Calculated properties

HSEsol gives a neutral Zn vacancy in Ba4ZnAl [P4/mmm] (24-atom cell) a density of states within about 0.4 eV of the Fermi energy of 0.867 states/eV per atom.
r²SCAN+D3(BJ)-ATM gives a neutral Ti vacancy (next to 5 Al, 7 Cu and 4 Ti) in TiCuAl [Amm2] (36-atom cell) a density of states within about 0.4 eV of the Fermi energy of 0.556 states/eV per atom, a spin polarisation in the vicinity of the Fermi level of -2.65 %, a total spin magnetic moment of the cell of 12.48 Bohr magnetons and a highest spin moment of any atom of 1.120 Bohr magnetons.
r²SCAN+D3(BJ)-ATM predicts that a V_N× center (site 1 of 4) in trigonal Ti₅NbC₂N₄ [P3m1] (48-site supercell) has a density of states within about 0.4 eV of the Fermi energy of 0.337 states/eV per atom.
OFR2 gives tetragonal VMoNi₈ [P4/m] a density of states within about 0.4 eV of the Fermi energy of 1.211 states/eV per atom.
DFT-HSE06 predicts that Ta substituting for Mo in ScHfMo4 [F-43m] (1 in 16) has a density of states within about 0.4 eV of the Fermi energy of 0.724 states/eV per atom.
DFT-r2SCAN predicts that a Sn_Ti center (site 2 of 2) in rhombohedral Zr₂Ti₄NbN₇ [R3̄m] (25% Sn doping) has a density of states within about 0.4 eV of the Fermi energy of 0.293 states/eV per atom.
DFT-r2SCAN gives a Hᵢ× center in tetragonal LaRh₂ZnSi [P4/nmm] (30-site supercell) a density of states within about 0.4 eV of the Fermi energy of 0.409 states/eV per atom.
DFT-HSE06 predicts that rhombohedral Hf₂V₃Co [R3̄m] (remark: doubtful: the average over energy may be far from the value at the Fermi level itself, and can even change the other way) has a density of states within about 0.4 eV of the Fermi energy of 0.502 states/eV per atom.
HSE12s gives trigonal LaNi₃GaB [P3̄1m] a density of states within about 0.4 eV of the Fermi energy of 0.494 states/eV per atom.
r²SCAN+rVV10+SOC gives a Ge_Ga center in tetragonal LaRhGa [P4/nmm] (site fraction 1/8) a density of states within about 0.4 eV of the Fermi energy of 0.645 states/eV per atom.
r²SCAN+D3(BJ) predicts that an In_Zn center in tetragonal Mg₅Zn₄ [I4/mmm] (site fraction 1/12) has a density of states within about 0.4 eV of the Fermi energy of 0.313 states/eV per atom.
r²SCAN+D3(BJ)-ATM predicts that Ge substituting for Sn in Ca3ZnAl3Sn2 [P31m] (1 in 12) has a density of states within about 0.4 eV of the Fermi energy of 0.315 states/eV per atom.
rMS-RPBEl gives cubic CaAu₂In [Fm3̄m] a density of states within about 0.4 eV of the Fermi energy of 0.353 states/eV per atom.
DFT-PBEsol gives Ca4Pd2Au [R-3m] a density of states within about 0.4 eV of the Fermi energy of 0.511 states/eV per atom.
v2-sregTM predicts that Ti₂GaN MAX phase has a density of states within about 0.4 eV of the Fermi energy of 0.430 states/eV per atom.
DFT-r2SCAN predicts that a Ge_Ir center in face-centered cubic Ir (site fraction 1/27) has a density of states within about 0.4 eV of the Fermi energy of 0.879 states/eV per atom.
HSE12s gives monoclinic In₅N₂As₂Sb [Cm] a density of states within about 0.4 eV of the Fermi energy of 0.087 states/eV per atom.
DFT-r2SCAN predicts that a Cu_Ni center in tetragonal RhPt₉Ni₂ [P4/mmm] (site fraction 1/8) has a density of states within about 0.4 eV of the Fermi energy of 1.173 states/eV per atom, a spin polarisation in the vicinity of the Fermi level of -28.25 %, a total spin magnetic moment of the cell of 20.77 Bohr magnetons and a highest spin moment of any atom of 1.090 Bohr magnetons.
HISS predicts that AuCu5Ga2 [I4/mmm] has a density of states within about 0.4 eV of the Fermi energy of 0.227 states/eV per atom.
DFT-PBEsol predicts that a neutral Mo-on-P antisite (site 3 of 6) in WMo3P6As2 [Cm] (36-atom cell) has a density of states within about 0.4 eV of the Fermi energy of 0.265 states/eV per atom.
DFT-r2SCAN gives BaLaRu2Ge2 [P4mm] a density of states within about 0.4 eV of the Fermi energy of 0.612 states/eV per atom.
MS1 predicts that monoclinic Ti₂Mo₃Si₄ [P2₁/c] has a density of states within about 0.4 eV of the Fermi energy of 0.644 states/eV per atom.
HSE12s gives Si substituting for Ge (next to 4 Ge and 4 Zr) in ZrAuGe2 [P4/nmm] (1 in 16) a density of states within about 0.4 eV of the Fermi energy of 0.362 states/eV per atom.
DFT-HSE06 predicts that orthorhombic Y₂Sn₃Si [C222₁] has a density of states within about 0.4 eV of the Fermi energy of 0.371 states/eV per atom.